First-principles data

[r²SCAN+rVV10 shifted to the HSE06 gap] RbIn2Sn2Br7 [Imm2]: refractive index at long wavelengths = 2.37, electronic permittivity = 5.62, refractive index at 589 nm = 2.91, birefringence at long wavelengths = 0.165, birefringence at 589 nm = 0.236, onset of direct absorption at 1 per μm = 1.93 eV
[r²SCAN shifted to the HSE06 gap with spin–orbit coupling] Y2ZnTe4 [Pnma]: refractive index at long wavelengths = 2.80, electronic permittivity = 7.83, refractive index at 589 nm = 3.34, birefringence at long wavelengths = 0.009, birefringence at 589 nm = 0.070, onset of direct absorption at 1 per μm = 2.07 eV
[r²SCAN+U shifted to the HSE06 gap] BaCo(SeO4)2 [No. 148]: refractive index at long wavelengths = 1.82, electronic permittivity = 3.32, refractive index at 589 nm = 1.85, birefringence at long wavelengths = 0.056, birefringence at 589 nm = 0.060, Abbe number = 42
[r²SCAN+rVV10 shifted to the HSE06 gap] Cs3Ac3PaS8 [R-3m]: refractive index at long wavelengths = 2.00, electronic permittivity = 4.00, refractive index at 589 nm = 2.08, birefringence at long wavelengths = 0.094, birefringence at 589 nm = 0.121, onset of direct absorption at 1 per μm = 2.61 eV
[r²SCAN shifted to the HSE06 gap] LiBiW2O8 [No. 13]: refractive index at long wavelengths = 2.25, electronic permittivity = 5.06, refractive index at 589 nm = 2.34, birefringence at long wavelengths = 0.132, birefringence at 589 nm = 0.161, Abbe number = 19
[r²SCAN+rVV10 shifted to the HSE06 gap] Pb2Pt3O8 [No. 12]: refractive index at long wavelengths = 2.55, electronic permittivity = 6.51, refractive index at 589 nm = 2.82, birefringence at long wavelengths = 0.176, birefringence at 589 nm = 0.269, onset of direct absorption at 1 per μm = 2.42 eV
[r²SCAN+rVV10 shifted to the HSE06 gap] NpHIBr [R3m]: refractive index at long wavelengths = 2.16, electronic permittivity = 4.65, refractive index at 589 nm = 2.23, birefringence at long wavelengths = 0.052, birefringence at 589 nm = 0.069, Abbe number = 19
[r²SCAN+U+rVV10 shifted to the HSE06 gap] FeC4O4·2H2O [No. 148]: refractive index at long wavelengths = 1.72, electronic permittivity = 2.96, refractive index at 589 nm = 1.82, birefringence at long wavelengths = 0.010, birefringence at 589 nm = 0.020, Abbe number = 7.9